Calculations on CuHg2GaSe4 (copper mercury gallium selenide) [I-4] with r2SCAN+rVV10 yield an intensity reflection coefficient at 450 nm of 28 %, an intensity reflection coefficient at 550 nm of 31 %, an intensity reflection coefficient at 633 nm of 35 % and an intensity reflection coefficient at 650 nm of 36 %.
With r2SCAN, we obtain for SrIn2Al2 [I4/mmm] an intensity reflection coefficient at 450 nm of 63 %, an intensity reflection coefficient at 550 nm of 60 %, an intensity reflection coefficient at 633 nm of 60 % and an intensity reflection coefficient at 650 nm of 61 %.
Calculations on ScZr4P5 (scandium zirconium phosphide) [I4/mmm] with r2SCAN yield an intensity reflection coefficient at 450 nm of 38 %, an intensity reflection coefficient at 550 nm of 36 %, an intensity reflection coefficient at 633 nm of 35 % and an intensity reflection coefficient at 650 nm of 35 %.
Calculations on intermetallic Sc3MgRu2 [P4/mmm] with r2SCAN yield an intensity reflection coefficient at 450 nm of 46 %, an intensity reflection coefficient at 550 nm of 47 %, an intensity reflection coefficient at 633 nm of 50 % and an intensity reflection coefficient at 650 nm of 51 %.
With r2SCAN, we obtain for intermetallic Ca2NiIr2 [Immm] an intensity reflection coefficient at 450 nm of 49 %, an intensity reflection coefficient at 550 nm of 49 %, an intensity reflection coefficient at 633 nm of 52 % and an intensity reflection coefficient at 650 nm of 52 %.
Calculations on intermetallic Mg2ZrPt [Cmcm] with r2SCAN yield an intensity reflection coefficient at 450 nm of 48 %, an intensity reflection coefficient at 550 nm of 47 %, an intensity reflection coefficient at 633 nm of 52 % and an intensity reflection coefficient at 650 nm of 54 %.
Calculations on intermetallic Ag2Sn2Bi [P4/mbm] with r2SCAN yield an intensity reflection coefficient at 450 nm of 76 %, an intensity reflection coefficient at 550 nm of 79 %, an intensity reflection coefficient at 633 nm of 79 % and an intensity reflection coefficient at 650 nm of 80 %.
Calculations on intermetallic TaPd4Cu [C2/m] with r2SCAN yield an intensity reflection coefficient at 450 nm of 53 %, an intensity reflection coefficient at 550 nm of 56 %, an intensity reflection coefficient at 633 nm of 58 % and an intensity reflection coefficient at 650 nm of 58 %.